Simulation summary

- Bi5Ga3Cl12 [R-3c, rhombohedral]: hybrid DFT (HSE06) calculated Eg 2.40 eV